When TiNb₄Te₂S₆ (No. 194) (double counting: fixed, kelvin: 600) is calculated with PBEsol+DMFT at 600 K with a fixed double counting, paramagnetic, the band gap of the paramagnetic state from DMFT is 0.0 eV, the m*/m_DFT from DMFT is 1.61, the Sommerfeld coefficient γ per formula unit from DMFT is 13.9 mJ/(mol K²), the largest long-lived local moment along one axis in paramagnetic DMFT is 0.56 μB and the largest single-axis instantaneous local moment from dynamical mean-field theory is 1.69 μB.

We ran r2SCAN+U on CaNi₄O₆ (No. 63) and found that its average volume per atom is 9.8 Å³/atom.

When Li3Be2As2Cl (I4/mmm) is calculated with DFT-r2SCAN, the bulk modulus B is 45 GPa.

When alpha-manganese orthogermanate is calculated with DFT-HSE06, the calculated E_g is 2.84 eV.

When HfZnP (Pm) is calculated with r2SCAN+rVV10, the average volume per atom is 16.7 Å³/atom.

When LiMgNi2Ti8N12 (C2/m) is calculated with DFT-r2SCAN, the elastic shear modulus is 89 GPa and the Young's modulus is 235 GPa.

We ran r2SCAN+rVV10 on Cu₅TeS₄ (No. 82) and found that its calculated E_g is 0.00 eV.

When YPO₄ (yttrium phosphate) (No. 115) (spin polarisation off) is calculated with DFT-r2SCAN, the calculated E_g is 4.91 eV. Experiment gives YPO4 (I41/amd) a band gap of 8.1 eV.